Computed values

GGA-PBEsol run on AlWGe (P3_212) finished: net spin moment = 0.00 μ_B/atom